{"formula": "amorphous indium gallium zinc oxide with an atomic ratio of In:Ga:Zn = 1:3:2", "case": "O atom (bonded to 2 In and 1 Ga at 1.90 to 2.14 Å), defect-free, quenched sample 2", "xc": "HSE06 on r²SCAN geometries", "remark": "such values missed their lab check; a learned potential made the glass", "¹⁷O quadrupole coupling C_Q (eQV_zz/h) [MHz]": 6.10}
{"formula": "beta-molybdenum digermanide", "xc": "r²SCAN + Boltzmann transport with electron-phonon scattering", "remark": "this method missed its lab check", "electrical resistivity due to phonon scattering at 295 K, current along a [micro-ohm cm]": 33.5, "c-axis phonon-limited resistivity at 295 K [micro-ohm cm]": 19.9, "resistivity due to phonon scattering at T = 295 K (1/σ_avg, with σ averaged over directions) [micro-ohm cm]": 27.3, "carrier mean free path of the electrons at 295 K, as the ρλ product over the electron-phonon resistivity [nm]": 20.2}
{"formula": "splitting of RhCl(CO)2* into RhCl(CO)* and CO* on the (111) face of rhodium with preadsorbed chlorine at 6.0 × 10¹⁴ cm⁻²", "case": "1.01 nm² cell", "xc": "rev-vdW-DF2", "Rh–C distance in the transition state, breaking bond [Å]": 2.80, "absolute value of the transition-state imaginary frequency, frozen slab [cm^-1]": 178, "net charge on the adsorbate at the saddle point (Bader partitioning) [e]": -0.36, "zero-point vibrational energy correction to the forward reaction barrier [eV]": -0.02}
{"formula": "La-substituted InGaZnO4 (R3m, 25% of the Zn sublattice, 3.1×10²¹ cm⁻³)", "case": "crystal with Ga and Zn in separate layers, periodic array of neutral dopants, at the undoped r2SCAN lattice, no spin-orbit coupling", "xc": "TASK on r²SCAN geometries", "remark": "not checked against measurements", "doping-induced conduction band edge shift (aligned at the host cores) [eV]": -0.056, "remaining spectral weight at the bottom of the conduction band [%]": 88, "lanthanum character of the conduction band edge [%]": 2.7}
{"formula": "hydrogenated amorphous silicon carbonitride (SiCN:H) with 39% H (modelled as Si36N22C28H54)", "case": "reaction Si-CH3 + HF → Si-F + CH4 of one molecule with one Si-CH3 bond, at one 1.87 Å bond picked for a low transition state, with the attacked Si bonded to 2 N and 2 C, and the leaving C to 3 H and 1 Si at angles of 110°, 111° and 113° to the bond, at the transition state", "xc": "r²SCAN+rVV10", "remark": "the glass is a bond-switching model; other bonds change too", "imaginary frequency ωi of the unstable mode in an otherwise rigid glass [cm^-1]": 389, "distance between the attacked Si and the leaving C [Å]": 2.12, "Si–F distance (attacked atom to the molecule's F) [Å]": 2.75, "d(F_molecule–H_transferred) [Å]": 1.32, "leaving C–transferred H separation [Å]": 1.25}
{"formula": "Hf-doped BaTiO3 perovskite (2 Hf replacing Ti per 8 f.u.)", "case": "one quasi-random cell, stress-free, space group Cm, pseudocubic axes a ≤ b ≤ c", "xc": "PBEsol on r²SCAN+rVV10 geometries", "remark": "not checked against measurements", "avg. Ti Born effective charge (BEC, aa component) [e]": 6.04, "average Ti Born charge Z* parallel to b [e]": 6.04, "avg. Ti Born effective charge (BEC, cc component) [e]": 5.38, "avg. O Born effective charge (BEC, aa component) [e]": -2.98, "average O Born charge Z* parallel to b [e]": -2.98, "avg. O Born effective charge (BEC, cc component) [e]": -2.78}
{"formula": "second transition state in the aqueous cleavage of the Si-N bond of Si(NHSiH3)(OH)2-NHSiH3 (a cluster model of silicon nitride) by water", "case": "3 further explicit waters, in pure water, associative path; at this point: H transfer", "xc": "B3LYP-D4/C-PCM", "silicon–nitrogen separation along the bond to the leaving group [Å]": 1.807, "unsigned wavenumber of the imaginary mode [cm^-1]": 220}
{"formula": "dried amorphous SiO2, with strained, exposed Si and 1.4 free OH per nm²", "case": "C atom (in C8H11O2Si; bonded to 2 C and Si) of reacted SiPh(OMe)3 (split into C8H11O2Si (on O) and CH3O (on Si)), coverage 0.69 per nm²", "xc": "r²SCAN ΔSCF on r²SCAN+rVV10 geometries", "remark": "not checked against measurements; one small patch, and a learned potential made the glass; the surface is metastable, as it has a lower form; other products may be lower", "core-level C 1s binding-energy shift (relative to C bonded to 2 C and Si in gaseous SiPh(OMe)3) [eV]": -0.57, "initial-state part of the C 1s shift (relative to C bonded to 2 C and Si in gaseous SiPh(OMe)3) [eV]": -0.06, "final-state (screening) part of the C 1s shift (relative to C bonded to 2 C and Si in gaseous SiPh(OMe)3) [eV]": -0.51}
{"formula": "Ca2Pt2Ge", "sg": "No. 15", "case": "r2SCAN structure, axes b < c < a", "xc": "PBEsol", "mean Fermi velocity vF [×10⁵ m/s]": 4.85}
{"formula": "one Ta atom on a free-standing trigonal-prismatic (1H) WSe2 monolayer lacking one Se atom in the upper face and the Se atom directly beneath it", "xc": "r²SCAN+rVV10", "remark": "not checked against measurements; leaving the opening costs more", "activation energy for penetration of the sheet from the site where it lands [eV]": 2.16}
{"formula": "bare Cu(111)", "case": "reaction Ru(EtCp)2 → Ru(EtCp)* + EtCp* (Ru(EtCp)2 = bis(ethylcyclopentadienyl)ruthenium) at a full inhibitor layer of benzotriazole (bound by benzotriazole → C6H4N3* + ½ H2; 4.7 per nm²), 1.48 nm² cell, gas at 10 Pa", "xc": "transition-state theory on rev-vdW-DF2//r²SCAN+rVV10", "remark": "not checked against measurements; a surface atom is drawn up, over an unknown barrier; from a constrained structure, not a true saddle; with estimated vibrations", "Arrhenius activation energy of the surface reaction starting from the adsorbed state at 250 °C [eV]": 4.21, "log k (base 10, k in s⁻¹) for the surface reaction from the adsorbed state at 250 °C": -26.7, "log10 of the reaction probability per surface collision at 250 °C": -40.9}
{"formula": "a-WO3 surface (4.1 OH nm⁻²) representing the native oxide of tungsten", "case": "reaction RuCp2 → Ru(C5H5)* + C5H5* (RuCp2 = bis(cyclopentadienyl)ruthenium), 1.46 nm² cell", "xc": "HSE06-D3(BJ)//r²SCAN+rVV10", "remark": "not checked against measurements; one patch of a glass that a learned potential made", "ΔEr for forming the adsorbed products from the non-interacting reactants [eV]": 1.99}
{"formula": "4H-SiC", "sg": "P63mc", "case": "interstitial N next to interstitial N, 4H polytype, charge 0, on the C site with 4 Si at 1.89 Å", "xc": "r2SCAN", "remark": "such values missed their lab check; the frozen core may make Si's shifts 10 to 20% too large", "initial-state Si 2p BE shift vs. pristine bulk (one atom, 1.3 Å from defect center) [eV]": -0.43, "initial-state Si 2p BE shift vs. pristine bulk (one atom, 2.3 Å from defect center) [eV]": -0.36, "initial-state Si 2p BE shift vs. pristine bulk (one atom, 2.6 Å from defect center) [eV]": -0.34, "initial-state Si 2p BE shift vs. pristine bulk (one atom, 2.7 Å from defect center) [eV]": -0.25, "initial-state Si 2p BE shift vs. pristine bulk (one atom, 2.8 Å from defect center) [eV]": 0.23, "initial-state Si 2p BE shift vs. pristine bulk (one atom, 3.1 Å from defect center) [eV]": -0.19}
{"formula": "gas-phase dissociation GaMe(OEt)⁺ → Ga(OEt) + CH3⁺", "xc": "ωB97M-V//ωB97X-D3(BJ)", "remark": "not checked against measurements", "D(0 K) [eV]": 4.19}
{"formula": "amorphous indium gallium zinc oxide with an atomic ratio of In:Ga:Zn = 1:1:2", "case": "Ga atom (bonded to 4 O; 3.83 Å from the defect) at interstitial H (charge +1; as a hydroxyl; nearest metals Zn at 2.3 Å, Zn at 2.6 Å, Zn at 2.6 Å, In at 2.7 Å and In at 2.8 Å)", "xc": "r2SCAN", "remark": "not checked against measurements; a learned potential made the glass; without the cell's charged background, about 0.2 eV higher per unit of positive charge; with the core hole its sign may differ", "Ga 1s BE shift (initial state only) vs. mean Ga BE of the defect-free film [eV]": -0.31, "initial-state contribution to the Ga 1s binding energy shift, referenced to the same atom with no defect present [eV]": -0.18}
{"formula": "low-density a-InGaZnO4 (ρ = 4.75 g/cm³)", "case": "H atom (neighbours Zn at 1.63 Å (which has 2 O), In at 1.97 Å (5 O); nearest O at 2.86 and 2.88 Å) at an O vacancy holding one H (charge 0; as H on metal; the missing O was bonded to 2 In and 1 Zn; nearest metals Zn at 1.7 Å, In at 2.3 Å, In at 2.4 Å, Ga at 3.2 Å and Ga at 3.7 Å)", "xc": "LAK on r²SCAN geometries", "remark": "not checked against measurements; a learned potential made the glass; this form is never the stable one in HSE06", "¹H a_iso [MHz]": 92, "smallest-magnitude eigenvalue of the ¹H hyperfine matrix [MHz]": 87.0, "principal value of A(¹H) with the second-largest magnitude [MHz]": 88.0, "¹H hyperfine interaction along the principal axis of strongest coupling [MHz]": 100}